Computed values

[rigid-ion Morse (force field)] cubic zirconia: E − E(P21/c) = 12.64 meV/atom
[LDA] La2PtCu (Amm2), -3.6% biaxial strain in the (100) plane, other dimensions held: DOS within ~0.2 eV of EF = 0.933 states/eV per atom, mean Fermi speed = 3.653 10⁵ m/s
[SevenNet-0 (machine-learned potential)] TiMn2O6 (#162) (remark: not the ground state): volume = 9.9 Å³/atom
[PBEsol] Ga2B2As2PSb (P2): Debye temperature from elastic constants = 419.3 K
[r2SCAN] Au2CuSn (R3m): basal-plane ρλ = 9.916 10⁻¹⁶ Ω m², ρλ along the c-axis = 11.54 10⁻¹⁶ Ω m²
[r2SCAN] CaBeSe2 (#122): reciprocal of the direction-averaged inverse hole effective mass = 0.480 m₀
[MS0] ThO2 (Fm-3m), -2.25% uniaxial strain along [111]: strain-induced change in total energy = 5.037 meV/atom, uniaxial stress σ (positive in tension) = -4.830 GPa
[r2SCAN] GeSi8C (R3m), at 16 GPa: volume = 16.3 Å³/atom
[HSE06+D3(BJ)] TiAs2O6H2 (#147), on the lattice of TiAs2O6F2: lowest q = 0 optical phonon frequency ν_opt (minus sign if imaginary) = 95.64 cm^-1
[r²SCAN+D3(BJ)] ordered In0.5Ga0.5Se (#156), +4.5% shear strain between [11-20] and [0001]: lowest q = 0 optical phonon frequency ν_opt (minus sign if imaginary) = 13.45 cm^-1
[PBEsol] ScAgZn2 (#216): bulk modulus = 98 GPa
[PBEsol+DMFT] Cu2TiBr6 (#148): maximum PM-phase persistent d-shell moment = 0.038 μ_B, instantaneous d-shell moment (maximum over sites) = 1.358 μ_B